Calculations on rock-salt LiCl in Fm-3m with r2SCAN+rVV10 yield a total magnetic moment per atom of 0.00 μ_B/atom.
Calculations on Ag2MgO2 in P-1 with r2SCAN+rVV10 yield a total magnetic moment per atom of 0.00 μ_B/atom.
With r2SCAN+rVV10, we obtain for Bi2NiSiS6 in P2_1/c, monoclinic a total magnetic moment per atom of 0.00 μ_B/atom.
With r2SCAN+U+rVV10, we obtain for Fe(OH)3·H2O in R3 (remark: the magnetic order is undecided) a total magnetic moment per atom of 0.17 μ_B/atom.
Calculations on Li3Pm2TlSn in R3m, rhombohedral with r²SCAN (remark: 4f moments left out) yield a total magnetic moment per atom of 0.00 μ_B/atom.
Calculations on HfNb2S2 in I4mm, tetragonal with MS2 yield a total magnetic moment per atom of 0.00 μ_B/atom.
With r²SCAN, we obtain for Ga6B in Pma2, orthorhombic a total magnetic moment per atom of 0.00 μ_B/atom.
With HSE06, we obtain for Ag2GaAlS4 in I-4, tetragonal a total magnetic moment per atom of 0.00 μ_B/atom.
With r²SCAN, we obtain for AlNb3O6 in P6_322, hexagonal a total magnetic moment per atom of 0.00 μ_B/atom.
With r2SCAN+rVV10, we obtain for CoGeS4 in P2/m, monoclinic a total magnetic moment per atom of 0.00 μ_B/atom.
With r²SCAN, we obtain for MnGaSi in Pmma a total magnetic moment per atom of 0.72 μ_B/atom.
With r2SCAN+rVV10, we obtain for MoPt3P5 in Pca2_1, orthorhombic a total magnetic moment per atom of 0.00 μ_B/atom.
With r²SCAN, we obtain for cubic CaSiO3 perovskite a total magnetic moment per atom of 0.00 μ_B/atom.
With r2SCAN+U+rVV10, we obtain for BiNi2AlO6 in P2_1/c, monoclinic a total magnetic moment per atom of 0.20 μ_B/atom.
With r2SCAN+rVV10, we obtain for GaAlTeS in R3m, rhombohedral a total magnetic moment per atom of 0.00 μ_B/atom.
With r²SCAN, we obtain for Os3IrB4 in P-6m2, hexagonal a total magnetic moment per atom of 0.00 μ_B/atom.
With r²SCAN, we obtain for CaTcO3 in R-3c, rhombohedral a total magnetic moment per atom of 0.00 μ_B/atom.
Calculations on Cs2MgFe(CN)6 in Fm-3m, cubic with r²SCAN yield a total magnetic moment per atom of 0.00 μ_B/atom.
With r²SCAN, we obtain for YAuF6 in Cmme, orthorhombic a total magnetic moment per atom of 0.00 μ_B/atom.
Calculations on CsTe3I in P2, monoclinic with r²SCAN yield a total magnetic moment per atom of 0.00 μ_B/atom.
Calculations on LaAgFe2O6 in R32 with r²SCAN yield a total magnetic moment per atom of 0.79 μ_B/atom.
With r2SCAN+rVV10, we obtain for MgMnTa2Se6 in R-3m, rhombohedral (remark: the magnetic order is undecided) a total magnetic moment per atom of 0.30 μ_B/atom.
Calculations on CrVTe4 in P2/m, monoclinic with r2SCAN+rVV10 yield a total magnetic moment per atom of 0.83 μ_B/atom.
With r²SCAN, we obtain for Co3CuAl4 in Im-3m, cubic (remark: the magnetic order is undecided) a total magnetic moment per atom of 0.25 μ_B/atom.